Computed values

Formula; Space group; Functional; Modulus of rigidity (Hill average) [GPa]; Hill Young's modulus E_H [GPa]; Elastic tensor component C11 [GPa]; Elastic tensor component C12 [GPa]; Elastic tensor component C13 [GPa]; Elastic tensor component C33 [GPa]
rhombohedral AlSbFe2O6; R3; PET-OMat-S (machine-learned potential); 79.43; 206.5; 309.7; 137.6; 105.3; 247.7